Calculated properties

BiVO4 (P-4m2), at 5 GPa
functional: r2SCAN
DOS at EF: 0.203 states/eV per atom

InGaS2 (P-3m1)
functional: LDA
harmonic mean of the directional hole effective masses: 0.259 m0